HSE06 gives a V_O–N pair near the orthorhombic Hf0.5Zr0.5O2(100)/amorphous Al2O3 heterointerface (0.7 Å deep in a-Al2O3, measured from interface 1) (remark: one site in one model; shallow levels aren't counted; the passivant doesn't stay bonded at the defect; the defect moves or rebonds away from this site; includes a wider rearrangement of the stack; a more oxidized form may be more stable) a favoured charge state with the Fermi level at the valence band edge of orthorhombic Hf0.5Zr0.5O2 of 5 e and a stable charge q for E_F at the CBM of orthorhombic Hf0.5Zr0.5O2 of -1 e. HSE06 gives an O atom in an interstitial position near the boundary between orthorhombic Hf0.5Zr0.5O2(100) and amorphous SiO2 (0.4 Å into the orthorhombic Hf0.5Zr0.5O2 from interface 2, bonded to 1 Hf + 1 Si + 1 Zr at charge +2, bonded to 1 Hf + 1 Si + 1 Zr at charge -2) (remark: one site in one model; shallow levels aren't counted; its rebonding leaves an atom further out short of a bond; the defect moves or rebonds away from this site; its depth differs with its charge) a favoured charge state with the Fermi level at the valence band edge of orthorhombic Hf0.5Zr0.5O2 of 2 e and a stable charge q for E_F at the CBM of orthorhombic Hf0.5Zr0.5O2 of -2 e.